First-principles data

compound	space group	system	method	density of states within about 0.2 eV of the Fermi energy [states/eV per atom]	energy relative to the unstrained structure [meV per atom]	uniaxial stress (tension positive) [GPa]
CaAlF6	Fm-3m	+1.5% [111] uniaxial strain, lateral dimensions fixed	vdW-DF-cx	1.443	0.828	0.921